Simulation summary

rev-vdW-DF2 run on dihydrogen monoxide (H₂O) [No. 20] finished: relative energy E_rel (reference: I41/amd structure) = 16.89 meV/atom
PET-MAD-S 1.6 (machine-learned potential) run on ThPb [No. 221] finished: relative energy E_rel (reference: I41/amd structure) = 36.27 meV/atom
LDA run on CuCr2S4 [P2/m] (remark: doubtful: it includes the strain energy of another functional's geometry) finished: relative energy E_rel (reference: I41/amd structure) = 104.8 meV/atom
optB86b-vdW run on zinc-blende cuprous chloride [No. 216] (remark: doubtful: it includes the strain energy of another functional's geometry) finished: relative energy E_rel (reference: I41/amd structure) = 5.59 meV/atom
LDA run on Sb [Im-3m] (remark: doubtful: it includes the strain energy of another functional's geometry) finished: relative energy E_rel (reference: I41/amd structure) = 89.21 meV/atom
PBEsol+D3 run on indium sulphide (In₂S₃) [No. 167] (remark: doubtful: it includes the strain energy of another functional's geometry) finished: relative energy E_rel (reference: I41/amd structure) = -7.86 meV/atom
SevenNet-l3i5 (machine-learned potential) run on hcp Rb [P63/mmc] finished: relative energy E_rel (reference: I41/amd structure) = 0.000 meV/atom